crystal & symmetry & functional & mean atomic volume [Å^3/atom] \\
\hline
rhombohedral Al3 Mo1 Sc2 & R3̄m & rMS-RPBEl & 18 \\
Ti3TaIn2 & P-3m1 & r2SCAN+SOC & 18 \\